RPBE on r2SCAN+rVV10 geometries run on shorted thin-film capacitor of wurtzite-structured Al0.67Sc0.33N(0001) with Ti-terminated TiN(111) as top and bottom electrodes, 8 cation planes thick, ordered alloy with zigzag chains of the rarer cation, rock-salt TiN strained to fit the film, single domain, with 1/3 O added for each outermost cation at its top interface, polarized toward the top interface (remark: not checked against measurements; the electrode is strained by up to 5.6%) finished: out-of-plane electric field in the film (negative if it opposes the polarization) = 4.8 MV/cm
HSE06 on r2SCAN+rVV10 geometries run on polar Pca2₁ phase of HfO2 with 3.12 cat.% Sr and compensating vacancies on 1.56% of O sites, ε = +2% (biaxial), (001) film, Hf31SrO63 SQS supercell, uniform P reversal, oxygen moving across the cation planes via a Pbcm structure (remark: not checked against measurements) finished: switching barrier = 199.7 meV per formula unit